- non-crystalline InGaZnO4 formed by cooling at 3 kelvin per picosecond, In atom (bonded to 6 O at 2.08 to 2.41 Å), defect-free, quenched sample 7: r²SCAN with semicore states (remark: such values missed their lab check, which had only other elements; a learned potential made the glass) ¹¹⁵In C_Q -90 MHz
- amorphous indium zinc oxide with an atomic In:Zn ratio of 1:2, In atom (with a share of the trapped electrons; neighbours O at 2.12, 2.13, 2.25, 2.40 and 2.57 Å; nearest metal Zn at 2.68 Å; 3.93 Å from the defect) at interstitial H (charge -1; as a hydroxyl; nearest metals Zn at 2.4 Å, In at 2.4 Å, In at 2.8 Å, Zn at 3.0 Å and In at 3.0 Å): HSE06 on r²SCAN geometries (remark: such values missed their lab check, which had only other elements; a learned potential made the glass; it may ionize in a larger cell; metals trap two of the electrons, and in HSE06 such forms are almost never as stable as charge +1; the sign means little, as η is near 1) ¹¹⁵In C_Q -232 MHz, asymmetry parameter of the nuclear quadrupole interaction 0.94
- non-crystalline In–Ga–Zn oxide with [In]:[Ga]:[Zn] = 5:1:3, In atom (bonded to 5 O; to 6 O without the defect; 3.84 Å from the defect) at an O vacancy holding one H (charge +1; as H on metal; the missing O was bonded to 3 In and 1 Zn; nearest metals In at 1.9 Å, In at 2.5 Å, In at 2.5 Å, Zn at 2.6 Å and In at 3.3 Å): LAK on r²SCAN geometries (remark: such values missed their lab check, which had only other elements; a learned potential made the glass; includes a lasting rearrangement of the glass) ¹¹⁵In C_Q -206 MHz
- amorphous indium zinc oxide with an atomic In:Zn ratio of 5:1, In atom (neighbours O at 2.03, 2.09, 2.10, 2.13 and 2.32 Å; nearest metal In at 3.10 Å; 2.57 Å from the defect) at interstitial H (charge +1; as a hydroxyl; nearest metals In at 2.6 Å, In at 2.7 Å, In at 2.9 Å, In at 3.0 Å and In at 3.2 Å): HSE06 on r²SCAN geometries (remark: such values missed their lab check, which had only other elements; a learned potential made the glass) ¹¹⁵In C_Q -320 MHz, asymmetry parameter of the nuclear quadrupole interaction 0.36
- amorphous In-Ga-Zn oxide (In:Ga:Zn = 4:2:3), In atom (neighbours O at 2.04, 2.07, 2.11, 2.19 and 2.34 Å; nearest metal Ga at 3.31 Å; 2.31 Å from the defect) at an O vacancy (charge +2; the missing O was bonded to 3 In; nearest metals In at 2.3 Å, In at 2.4 Å, In at 2.7 Å, Ga at 3.0 Å and Zn at 3.1 Å): LAK on r²SCAN geometries (remark: such values missed their lab check, which had only other elements; a learned potential made the glass; includes a lasting rearrangement of the glass) ¹¹⁵In C_Q -358 MHz, asymmetry parameter of the nuclear quadrupole interaction 0.43
- amorphous indium zinc oxide with an atomic In:Zn ratio of 1:1, In atom (bonded to 6 O; to 5 O without the defect; 3.53 Å from the defect) at an O vacancy holding two H (charge 0; as two H on metals; the missing O was bonded to 4 In; nearest metals In at 2.1 Å, In at 2.1 Å, In at 2.3 Å, In at 2.5 Å and In at 3.5 Å): HSE06 on r²SCAN geometries (remark: such values missed their lab check, which had only other elements; a learned potential made the glass; includes a lasting rearrangement of the glass; the sign means little, as η is near 1) ¹¹⁵In C_Q -193 MHz
- non-crystalline In–Ga–Zn oxide with [In]:[Ga]:[Zn] = 2:1:2, In atom (bonded to 5 O at 2.10 to 2.25 Å), defect-free, quenched sample 1: r²SCAN (remark: such values missed their lab check, which had only other elements; a learned potential made the glass) ¹¹⁵In C_Q 191 MHz, asymmetry parameter of the nuclear quadrupole interaction 0.64
- non-crystalline In–Ga–Zn oxide with [In]:[Ga]:[Zn] = 3:1:1, In atom (bonded to 6 O; 3.38 Å from the defect) at interstitial H (charge -1; as H on metal; nearest metals Ga at 1.7 Å, In at 1.8 Å, Zn at 2.7 Å, In at 3.2 Å and In at 3.3 Å): HSE06 on r²SCAN geometries (remark: such values missed their lab check, which had only other elements; a learned potential made the glass; usually not the lowest form at this charge) ¹¹⁵In C_Q 181 MHz
- amorphous In-Ga-Zn oxide (In:Ga:Zn = 1:1:4), In atom (bonded to 5 O; 3.67 Å from the defect) at interstitial H (charge -1; as H on metal; nearest metals Zn at 1.7 Å, In at 1.8 Å, Zn at 2.6 Å, Ga at 3.2 Å and Zn at 3.2 Å): LAK on r²SCAN geometries (remark: such values missed their lab check, which had only other elements; a learned potential made the glass; usually not the lowest form at this charge) ¹¹⁵In C_Q -273 MHz
- amorphous indium gallium oxide with an atomic In:Ga ratio of 1:2, In atom (bonded to 5 O; 3.85 Å from the defect) at an O vacancy (charge +2; the missing O was bonded to 4 Ga; nearest metals Ga at 2.1 Å, Ga at 2.1 Å, Ga at 2.1 Å, Ga at 2.2 Å and Ga at 3.3 Å): r²SCAN (remark: such values missed their lab check, which had only other elements; a learned potential made the glass) ¹¹⁵In C_Q -213 MHz, asymmetry parameter of the nuclear quadrupole interaction 0.34
- non-crystalline In–Ga–Zn oxide with [In]:[Ga]:[Zn] = 2:1:1, In atom (bonded to 5 O; 3.26 Å from the defect) at interstitial H (charge -1; as H on metal; nearest metals Zn at 1.7 Å, Zn at 1.8 Å, In at 2.1 Å, In at 3.1 Å and In at 3.3 Å): HSE06 on r²SCAN geometries (remark: such values missed their lab check, which had only other elements; a learned potential made the glass; usually not the lowest form at this charge) ¹¹⁵In C_Q 358 MHz
- non-crystalline In–Ga–Zn oxide with [In]:[Ga]:[Zn] = 2:2:1, In atom (bonded to 6 O at 2.07 to 2.57 Å), defect-free, quenched sample 1: r²SCAN (remark: such values missed their lab check, which had only other elements; a learned potential made the glass) ¹¹⁵In C_Q 209 MHz, asymmetry parameter of the nuclear quadrupole interaction 0.48